DFT results

When a neutral S atom on As's site in clean (110)-oriented AlAs surface (1.36 nm² simulation cell) is calculated with r2SCAN+rVV10, the average sulfur–host bond length in the first atomic layer of the surface is 2.34 Å, the average bond distance ⟨r⟩ to the surrounding host atoms for S in the second atomic plane is 2.44 Å, the ⟨d(S–host)⟩ for S in atomic layer 3 is 2.47 Å, the average S bond length to host neighbours, 4th atomic layer is 2.46 Å and the average bond length between a S atom in the sixth atomic layer and its host neighbors is 2.46 Å.